Calculated properties

## SnPtS2Se2 in Pm, no. 6, sheet, 1 layer
SevenNet-l3i5+D3(BJ) (machine-learned potential) results
formation energy: -0.31 eV per atom

## ScAlIn2O6 in R3, no. 146
DFT-PBEsol results
bulk modulus: 185 GPa